Simulation summary

At the r2SCAN level, trigonal Al$_{9}$CuNi$_{2}$Pt$_{3}$ [P3m1] shows an a-axis lattice constant of 4.131 Å and a length of lattice vector c of 15.18 Å.
According to MVS, monoclinic RhMg$_{2}$ [C2/m] has a mean density of states in a window of roughly ±0.4 eV centred on E$_{F}$ of 0.324 states/eV per atom.